First-principles data

1. HfSnO4 (space group I41/amd): HSE06 hybrid DFT calculated smallest valence-to-conduction band separation at the same k-point 4.27 eV